Computed values

crystal, symmetry, case, method, remark, mean phonon relaxation rate due to defect scattering at 2 THz [ns⁻¹], mean phonon relaxation rate due to defect scattering at 3 THz [ns⁻¹], mean phonon relaxation rate due to defect scattering at 4 THz [ns⁻¹], mean phonon relaxation rate due to defect scattering at 6 THz [ns⁻¹], mean phonon relaxation rate due to defect scattering at 8 THz [ns⁻¹], mean phonon relaxation rate due to defect scattering at 12 THz [ns⁻¹]
3C-SiC, F-43m, "Ti on Si's site, neutral, 1e20 defects/cm³", r2SCAN + T-matrix and Boltzmann transport, this method missed its lab check, 0.17, 0.96, 4.0, 79, 140, 50